First-principles data

amorphous Ga2O3, O atom (bonded to 3 Ga; 3.65 Å from the defect) at interstitial H (charge -1; as a hydroxyl; nearest metals Ga at 2.5 Å, Ga at 2.5 Å, Ga at 2.7 Å, Ga at 2.9 Å and Ga at 3.1 Å); DFT (r2SCAN) (remark: not checked against measurements; a learned potential made the glass; metals trap two of the electrons; without the cell's charged background, about 0.2 eV higher per unit of positive charge; with the core hole its sign may differ); initial-state O 1s binding-energy shift (relative to its element's mean in the defect-free film): 0.41 eV; initial-state O 1s binding-energy shift (relative to the same atom without the defect): 0.05 eV